Simulation summary

According to DFT-r2SCAN, Sc2Ag4Zn5 (Fmmm) has a formation enthalpy of -0.16 eV per atom. At the DFT-r2SCAN level, LiPdGaO4 (Imma) shows a minimum lithium–oxygen bond distance d_min of 1.96 angstrom, a minimum gallium–oxygen bond distance d_min of 1.98 angstrom and a minimum palladium–oxygen bond distance d_min of 2.01 angstrom.